marrite (AgPbAsS3), (001) surface, 10.9 Å thick film
functional: SCAN
ionization energy: 5.64 eV

In2SnSe in I-42d, (110) surface, 9.0 Å thick film
functional: GGA-PBEsol
ionization energy: 4.57 eV

ordered In0.25Al0.75P0.25As0.75 in P3m1, (11-20) surface, 10.1 Å thick film
functional: LDA
ionization energy: 5.35 eV

CuSbTe in Pnma, (110) surface, 8.2 Å film
functional: SCAN+rVV10
ionization energy: 4.93 eV

cubic indium phosphide in F-43m, (110) surface, 10.4 Å thick film
functional: HSE12s
ionization energy: 5.63 eV
expt.: ionisation energy 5.69 eV (zincblende, (110) face, 300 K, photoemission)

K2NiO2 in I4/mmm, (110) surface, 11.1 Å thick film
functional: HISS
ionization energy: 5.76 eV

CdSn2S3 in Imm2, sheet, 2 layers
functional: N12-SX
remark: doubtful: this k-mesh is coarse for a metal
ionization energy: 4.50 eV

Ga3Al2Sb5 in C2, (100) surface, 14.5 Å film
functional: HISS
ionization energy: 5.32 eV